Computed values

[PET-MAD-S 1.6 (machine-learned potential)] Sn₃GeS₂Se₆, two-dimensional (2D) nanosheet: enthalpy of mixing from the two-dimensional end members Sn₂SSe₃ and Ge₂SSe₃ of the same structure type = 14.95 meV atom⁻¹